Formula, Space group, System, Method, Remark, Result
monoclinic HfO2, P21/c, "Ti on Hf's site next to interstitial H, charge 0, spin 1/2, about C1 symmetry, nucleus: O with 1 Ti at 2.09 Å and 3 Hf at 2.12 to 2.22 Å, 2.09 Å from the atom with the most spin", PBEsol on HSE06 geometries, -, "¹⁷O isotropic hyperfine coupling constant 2.30 MHz; axial component of the ¹⁷O hyperfine tensor, (A∥ − A_iso)/2 -4.15 MHz; ¹⁷O quadrupolar coupling constant CQ 0.71 MHz; N↑ − N↓ in the atom's Voronoi cell 0.031 electrons"
dissociative electron attachment to gas-phase CFBrI yielding CFBr⁻ + I, -, -, B2GP-PLYP-D3(BJ)//ωB97X-D3(BJ), not checked against measurements, "Eth (thermochemical, 0 K) 0.02 eV"